{"compound": "Cu substituting for Al at the coincidence interface of Al-terminated θ-CuAl2(001) with Ti(0001)", "system": "one antisite atom per 1.08 nm², matched at 3:15 surface cells, rotated by 15°, Ti strained by 0.1% and -3.6%", "method": "DFT (r2SCAN)", "remark": "not checked against measurements; an idealized interface, with no sites tried inside the Ti; the partner has distorted; may not be fully relaxed; the host has moments that may be an artifact; the interface was relaxed in a higher electronic state; the conductor would break within itself first", "surface segregation energy of an antisite defect in bulk CuAl2 to the CuAl2 fracture surface, negative if bound [eV]": -0.24}